SrCaSi2N4 (C2, monoclinic) by r2SCAN -> magnetic moment 0.00 μB per atom
chalcopyrite LiAlTe2 by an optimally tuned hybrid with spin-orbit coupling -> calculated band gap 3.48 eV
GdW3C4 (R3m, rhombohedral) by r2SCAN (remark: the magnetic order is undecided) -> magnetic moment 0.90 μB per atom
Mo3Mn3B8 (Pmm2, orthorhombic) by r2SCAN (remark: the magnetic order is undecided) -> magnetic moment 0.00 μB per atom
TiCl2F (P42/mmc, tetragonal) by HSE06+D3 -> formation energy -2.47 eV per atom
ScMg5Au4 (P4/m, tetragonal) by r2SCAN -> formation energy -0.57 eV per atom
FeRhF6 (Fm-3m, cubic) by r2SCAN -> formation energy -2.15 eV per atom
Pt4Sn6Sb3Te3 (R3) by r2SCAN -> volume 26.7 Å³ per atom